Simulation summary

Au2C in P63/mmc | HSE06 | calculated energy gap 0.00 eV
Ni$_3$Cu$_3$Pt$_2$ in Fmmm, #69 | HSE06 | calculated energy gap 0.00 eV
2H-SiC in P6$_3$mc, #186 | mBEEF | calculated energy gap 2.85 eV [expt.: band gap = 3.2 eV (2H)]
CrTa$_3$ in P4/mmm, #123, -2% biaxial strain in the (100) plane | HSE06 | calculated energy gap 0.00 eV
ZnSc$_2$ in Cmcm, #63 | HSE06 | calculated energy gap 0.00 eV
V$_2$ScYO$_8$ in I$\bar{4}$, #82 | r2SCAN | calculated energy gap 2.83 eV
AuCuBeSiSe$_4$ in I$\bar{4}$, #82 | r2SCANh | calculated energy gap 1.32 eV
NbTa in Cmme, #67 | PBEsol | calculated energy gap 0.00 eV